Mg3Sb2 in P-3m1, No. 164, +1% equibiaxial strain in (11-20), other strain components zero | PET-OMat-S (machine-learned potential) | lowest zone-center optical phonon frequency (negative if imaginary): 68.97 cm-1
MnO6Pb2Ti in P4/mmm, No. 123 | SevenNet-l3i5 (machine-learned potential) | lowest zone-center optical phonon frequency (negative if imaginary): -107.4 cm-1
HgSTeZn in P3m1, No. 156, 4.5 GPa | PBEsol | lowest zone-center optical phonon frequency (negative if imaginary): -33.96 cm-1
CdZnSe2 in R3m | PBE | lowest zone-center optical phonon frequency (negative if imaginary): 42.89 cm-1
MoRuV2 in Fm-3m, No. 225 | WC | lowest zone-center optical phonon frequency (negative if imaginary): 200.7 cm-1
Mg3P4Sb2 in P-43m, No. 215, (001)-plane biaxial strain: +1.2% | PBEsol | lowest zone-center optical phonon frequency (negative if imaginary): 86.61 cm-1
Tl in P63/mmc, +1% biaxial strain in the (0001) plane, other dimensions held | PBE (remark: doubtful: the k-mesh, or the interpolation on it, may be too coarse) | lowest zone-center optical phonon frequency (negative if imaginary): 30.32 cm-1
As3Ga4P in Cm, No. 8 | SevenNet-l3i5 (machine-learned potential) | lowest zone-center optical phonon frequency (negative if imaginary): 67.33 cm-1